Computed values

PBEsol ΔSCF on r²SCAN+rVV10 geometries run on amorphous HfO2 with 6.7 F per nm², O atom (bonded to 2 H, and to Hf of the surface; donating an H bond to F) of intact adsorbed H2O, coverage 0.84 per nm² (remark: not checked against measurements; one small patch, and a learned potential made the glass; the surface is metastable, as it has a lower form; a bond of the surface opens) finished: shift in O 1s core ionisation energy relative to oxygen attached to 2 H in H2O gas = 0.07 eV